Calculated properties

the CH₂CHOH/Mo(110) adsorption system was studied in detailed balance with unit sticking on optB88-vdW//rev-vdW-DF2 (remark: the same calculation in rev-vdW-DF2 missed its lab check on binding energies), where its log10 of the desorption rate constant in s⁻¹ (200 °C) equals -0.8, its log10 of the desorption rate constant in s⁻¹ (300 °C) equals 2.4 and its log10 of the desorption rate constant in s⁻¹ (400 °C) equals 4.7.